Calculated properties

rock-salt CdS in Fm-3m, at 3 GPa
functional: r²SCAN
remark: doubtful: it includes the strain energy of another functional's geometry
ΔH relative to the wurtzite (B4) phase: -5.80 meV/atom